First-principles data

| Crystal | Symmetry | System | Functional | Remark | Result |
|---|---|---|---|---|---|
| alpha-quartz silicon(IV) oxide | P3221, #154 | B in an interstitial position (B(i)), total magnetization (μB): 0 for q = +1, 1 for q = 0, metastable minimum for q = 0 | DFT-HSE06 | one charge is never the lowest (negative U) | ε(+/0) − Ev 6.65 eV; Ec − ε(+/0) 1.18 eV |
| tetragonal (P42/nmc) HfO2 co-doped with 6.25 at.% Sr and 6.25 at.% Mo (cation basis) | - | zero stress, one Hf28Sr2Mo2O64 special quasirandom structure (SQS) | DFT-r2SCAN | the same calculation in r2SCAN+rVV10 missed its lab check; the tetragonal cell is distorted, and is tetragonal only on average | mean static relative permittivity at constant strain 31.7; lowest principal clamped static permittivity ε^S 23.6; middle principal static relative permittivity at fixed strain 32.1; maximum principal value of the clamped static dielectric tensor (constant strain) 39.3 |
| gas-phase abstraction Rh(EtCp)(CO)2 + Br → Rh(cyclo[C(CHCH3)CHCHCHCH])(CO)2 + HBr | - | - | transition-state theory with Eckart tunneling on PBE0-D3(BJ)//ωB97X-D3(BJ) | not checked against measurements; the pair may be trapped as a complex | log₁₀ of the rate coefficient in cm³ molecule⁻¹ s⁻¹ at 100 °C in the high-pressure limit -9.6; log₁₀ of the rate coefficient in cm³ molecule⁻¹ s⁻¹ at 200 °C in the high-pressure limit -9.6; log₁₀ of the rate coefficient in cm³ molecule⁻¹ s⁻¹ at 300 °C in the high-pressure limit -9.7; log₁₀ of the rate coefficient in cm³ molecule⁻¹ s⁻¹ at 400 °C in the high-pressure limit -9.9 |
| cubic yttrium sesquioxide | Ia-3, #206 | F–vacancy complex (FO–VO), charge 0, spin 1/2, about C1 symmetry, nucleus: F with 4 Y at 2.33 to 2.58 Å, part of the defect, 2.58 Å from the atom with the most spin | DFT-HSE06 | in a test radical the isotropic part was over 25% off the all-electron value | Fermi contact hyperfine constant for ¹⁹F 72.3 MHz; ¹⁹F axial hyperfine parameter (A∥ − a_iso)/2 10.1 MHz |
| a-In-Zn-O (cation ratio In:Zn = 1:2) | - | Zn atom (bonded to 4 O; 2.54 Å from the defect) at interstitial H (charge -1; as a hydroxyl; nearest metals Zn at 2.2 Å, Zn at 2.4 Å, Zn at 2.5 Å, In at 2.7 Å and In at 2.7 Å) | HSE06 on r2SCAN geometries | such values missed their lab check; a learned potential made the glass; metals trap two of the electrons, and in HSE06 such forms are almost never as stable as charge +1; includes a lasting rearrangement of the glass | electric quadrupole interaction constant C_Q(⁶⁷Zn) 17.6 MHz |
| clean Si(001)-2×1 | - | reaction GeH3C4H9(g) → GeH2C4H9* + H* (dissociative adsorption) at neighbouring atoms of two dimers in one row (bare Si and bare Si), 2.36 nm² cell | r2SCAN+rVV10 | this method missed its lab check on barriers; a state with two lone dangling bonds may have a lower, spin-polarized form | E(TS) − E(adsorbed reactants) 0.38 eV; energy of the transition state with respect to the infinitely separated reactants -0.46 eV; Ea (reverse) 2.02 eV; overall ΔE‡ (greatest rise from any state to any that follows it) 0.38 eV |
| reaction CoCp(CO)2* → Co(cyclo[CCHCHCHCH])(CO)2* + H* on Si-terminated CoSi2(111) precovered with 5.4 CH3 per nm² | - | surface cell area 1.49 nm² | RPBE//rev-vdW-DF2 | the surface itself rearranges; the reactant is unbound in this method, so this means little | energy barrier for the surface reaction from the adsorbed initial state 0.84 eV |
| monoclinic ZrO2 | P21/c | F on O's site next to Ti on Zr's site, charge 0, spin 1/2, on the O site with 3 Zr at a mean 2.09 Å, about C1 symmetry, nucleus: F with 1 Ti at 2.14 Å and 2 Zr at 2.18 to 2.28 Å, part of the defect, 2.14 Å from the atom with the most spin | PBEsol on HSE06 geometries | in a test radical the isotropic part was over 25% off the all-electron value | Fermi contact hyperfine constant for ¹⁹F -11.7 MHz; ¹⁹F axial hyperfine parameter (A∥ − a_iso)/2 11.5 MHz |
| a-Ga-Zn-O (cation ratio Ga:Zn = 1:5) | - | Zn atom (bonded to 4 O; 2.58 Å from the defect) at interstitial H (charge -1; as a hydroxyl; nearest metals Zn at 2.3 Å, Zn at 2.3 Å, Ga at 2.4 Å, Zn at 2.4 Å and Zn at 2.6 Å) | DFT-r2SCAN | not checked against measurements; a learned potential made the glass; it may ionize in a larger cell; metals trap two of the electrons, and in HSE06 such forms are almost never as stable as charge +1; without the cell's charged background, about 0.2 eV higher per unit of positive charge; with the core hole its sign may differ | initial-state Zn 1s binding energy relative to the average for zinc in the defect-free film -0.01 eV; initial-state zinc 1s core-electron binding energy minus that of the same atom without the defect -0.09 eV |
| wurtzite aluminium nitride | - | Hf incorporated on the Al sublattice (HfAl), 0 charge state, S = 1/2, symmetry close to Cs | r2SCAN on HSE06 geometries | - | total aluminum spin population 0.35 electrons; total hafnium spin population 0.32 electrons; total nitrogen spin population 0.34 electrons |
| the aqueous cleavage of the Si-Si bond of SiH2(SiH3)-SiH3 (a cluster model of silicon) by water | - | 6 further explicit waters, in pure water, an alternative to the lowest path found, associative path | LC-ωPBE-D3(BJ)/SMD//B3LYP-D4 | this method missed its lab check | maximum Gibbs energy rise from the reactants or any minimum to a later transition state at 25 °C 128.5 kJ mol⁻¹ |
| amorphous oxide with a metal composition of In:Ga:Zn = 2:1:3 | - | O atom (bonded to 3 In and 1 Zn at 2.10 to 2.26 Å), quenched structure 5, no defects | r2SCAN with semicore states | such values missed their lab check; a learned potential made the glass | C_Q(¹⁷O) 2.62 MHz |
| a-Al2O3 (7.2 OH/nm²) | - | surface O atom (bonded to H and 2 Al; donating an H bond to O; 2.5 Å below the adsorbate-free surface's top heavy atom) beside the adsorbed product of the step O-H* + TiCl4 → O-TiCl3* + HCl, surface coverage 0.90 nm⁻² | HSE06 ΔSCF on r2SCAN+rVV10 geometries | its lab check passed, but had no case like this; one small patch, and a learned potential made the glass; the surface is metastable, as it has a lower form; the product may have lower forms | binding energy Eb of the oxygen 1s level with respect to the vacuum level of the surface without adsorbates (calibrated to one measured line) 537.67 eV; ΔEB(O 1s) relative to the substrate line 1.68 eV |
| bare GaN (10-10) substrate | - | O atom (bonded to C, and to Ga of the surface) of intact adsorbed HCOOH, surface coverage 1.01 nm⁻² | r2SCAN+rVV10 | at best metastable, as a reacted form is lower | r(O-C) 1.40 Å; bond length between adsorbate O and surface Ga 1.86 Å; z coordinate relative to the highest non-hydrogen atom of the slab without adsorbate 1.7 Å |
| Ge4Se3S | P-1, #2 | Au incorporated on the Ge sublattice (AuGe), ordered alloy, Wyckoff position 2i, coordination 1 S + 2 Se, d_avg = 2.53 Å, Δμ = 0 relative to the pure elements | rev-vdW-DF2 with HSE06 band edges | not checked against measurements | energy of defect formation with the Fermi level at the gap centre 1.07 eV; stable charge state q at midgap EF -1 e |
| diamond-cubic germanium | - | P–S complex (PGe–SGe), at the measured lattice, charge +1, C3v symmetry, atom: the defect's S, with 3 Ge as neighbours | DFT-r2SCAN | - | on-site IFC along the stiffest principal axis (rest of the lattice fixed) 9.21 eV/Å²; self-force constant along the middle principal axis with the rest of the lattice frozen 9.20 eV/Å²; on-site force constant along the softest direction (all other atoms fixed) 2.11 eV/Å² |
| Cl* on Si-terminated NbSi2(10-12) with O preadsorbed at a coverage of 13.7 nm⁻² | - | surface cell area 1.53 nm² | RPBE//rev-vdW-DF2 | the same calculation in rev-vdW-DF2 missed its lab check on clean surfaces; the surface itself rearranges; the layer rearranges into a lower form than its reference; the layer has a lower arrangement that the search missed; may include a further rebuilding of the surface | adsorption energy E_ads (negative = bound) -4.01 eV |
| disilicon dinitride oxide (Si2N2O) | Cmc21, #36 | Al–Al complex (AlSi–AlSi), lowest-energy structure taken separately for each charge | DD-r2SCAN | the supercell may bias an open shell's anisotropy; not checked against measurements | slope of the defect formation energy versus biaxial strain in the (001) plane (tensile positive) for charge state 0 -183 meV/%; formation energy change per unit tensile strain under [100] uniaxial stress, defect charge 0 -98 meV/% |
| monoclinic HfO2 | P21/c | Al on Hf's site next to a vacancy of O, on the O site with 3 Hf neighbours at a mean 2.08 Å, net spin 1 μB at charge +2 and 0 μB at charge +1, in a metastable form at charge +1 | DFT-HSE06 | from an extrapolated curve; such barriers missed their lab check, and real ones can be far lower | Marcus-theory energy barrier to electron capture, initial charge +2 2.35 eV |
| hafnium zirconate (HfZrO4) | Pc, #7 | Al–W complex (AlZr–WHf), polar orthorhombic phase, Hf and Zr in alternate (001) planes, charge -3, spin 1, about C1 symmetry, nucleus: W with 6 O at 2.09 to 2.26 Å and 1 Zr at 2.77 Å, part of the defect and with the most spin | DD-PBE0 on HSE06 geometries | - | N↑ − N↓ in the atom's Voronoi cell 1.568 electrons |
| amorphous oxide with a metal composition of In:Ga:Zn = 2:1:2 | - | O atom (of a hydroxyl; neighbours Ga at 1.98 Å (which has 4 O), In at 2.24 Å (5 O), In at 2.31 Å (6 O); H at 1.031 Å; 1.03 Å from the defect) at interstitial H (charge +1; as a hydroxyl; nearest metals In at 2.6 Å, In at 2.7 Å, Ga at 2.7 Å, In at 2.8 Å and In at 3.0 Å) | r2SCAN with a full core hole | such values missed their lab check; a learned potential made the glass | ΔE_onset (O K-edge XAS, relative to the same atom without the defect) 1.42 eV; shift in the center of gravity of the O K-edge absorption relative to the same atom without the defect 1.12 eV |
| layered hexagonal AlN co-doped with 16.7 cat% Li and 16.7 cat% P, held flat | - | zero stress, one Al32Li8P8N48 special quasirandom structure (SQS) | r2SCAN+rVV10 | - | effective coordination number around N 3.8; mean bond length around N 1.858 Å |
| amorphous oxide with a metal composition of In:Ga:Zn = 1:2:1 | - | Ga atom (bonded to 5 O; 3.50 Å from the defect) at an O vacancy with one H 3.9 Å away (charge -1; as H on metal; the missing O was bonded to 2 Ga and 1 Zn; the metals nearest to the vacant site are Ga at 1.3 Å, Ga at 2.1 Å, In at 2.1 Å, Ga at 3.3 Å and Ga at 3.4 Å) | LAK on r2SCAN geometries | such values missed their lab check; a learned potential made the glass; metals trap two of the electrons, and in HSE06 such forms are almost never as stable as charge +1 | C_Q (e²qQ/h) of ⁷¹Ga 12.7 MHz |
| reaction Al(CH3CH(CH2)CH3)2(hfac)* → Al(CH3CH(CH2)CH3)(hfac)* + CH3CH(CH2)CH3* on Al/Cu-terminated θ-CuAl2(101) | - | hfac: hexafluoroacetylacetonate | harmonic transition-state theory on rev-vdW-DF2 | this method missed its lab check on barriers; the surface itself rearranges; the barrier may be far too high, as the top wasn't joined to the reactant; no saddle, as the path falls straight to the products; further bonds break past the saddle | log10 of the forward rate constant in s⁻¹ at 200 °C 9.0; log10 of the forward rate constant in s⁻¹ at 300 °C 9.7; log10 of the forward rate constant in s⁻¹ at 400 °C 10.2 |
| HCOOH* → HCO* + OH* on Mo(110) precovered with 6.2 O atoms/nm² | - | surface cell area 1.12 nm² | rev-vdW-DF2 | not checked against measurements | reaction energy E_rxn, non-interacting separate adsorbates -1.32 eV |
| InAlP2 in the P-4m2 structure with 3.12% substitution of Al by Si (3.4×10²⁰ cm⁻³) | - | non-SOC calculation, ordered alloy host at its undoped r2SCAN lattice constants, periodic neutral impurity array | LAK on r2SCAN geometries | not checked against measurements; the sampled k-points may miss some valleys | Fermi level position with respect to the conduction band edge (EF − Ec) 0.147 eV |
| InAl3As4 | P-43m, #215 | H in an interstitial position (H(i)), alloy with an ordered atomic arrangement | DD-RSH-CAM | a lower state may be missing; this method missed its lab check | maximum stable charge state 1 e; lowest stable charge state q -1 e |
| HCOO adlayer on the Ir(100) surface | - | surface cell area 1.19 nm² | rev-vdW-DF2 | a forced packing, past saturation | adlayer energy of formation normalized per adsorbate, 10.9 adsorbates per nm², reference gases H2O, CH4 and H2 2.16 eV |
| a-In-Zn-O (cation ratio In:Zn = 1:5) | - | O atom (bonded to 2 In and 2 Zn at 1.98 to 2.16 Å), quenched structure 6, no defects | r2SCAN with semicore states | such values missed their lab check; a learned potential made the glass | C_Q(¹⁷O) 4.47 MHz |
| bare TiN(100) slab | - | one impact of a neutral 5 eV Cl atom, at normal incidence, lateral offsets 1.08 Å from N at the top and 1.12 Å from Ti 0.2 Å down from the top, surface at 0 K, at F_max on the projectile | RPBE on r2SCAN geometries | not checked against measurements; one trajectory, not a mean | E_pot − E_pot(slab at rest, projectile at ∞) 3.43 eV |
| SiO2 on Si(111) (model 2) | - | Si atom (bonded to 1 O at 1.56 Å and 3 Si at 2.39 to 2.44 Å; 1.6 Å from the defect's centre; 0.8 Å into the Si from the interface) at an O dangling bond (backed by one Si) (charge 0; spin moment 1 μB; 0.7 Å into the amorphous SiO2 from the interface) in a stack | DFT-HSE06 | one small model of the interface; not converged with the cell's size | Si IAO charge (ground state) 0.70 e |
| one N atom on a free-standing graphene sheet with a 21.8° pentagon–heptagon tilt boundary | - | - | r2SCAN+rVV10 | bonds of the sheet break open; only between two bound sites, not for getting free; leaving the opening costs more | zero-point correction to the translocation barrier relative to the initial adsorption site 0.01 eV |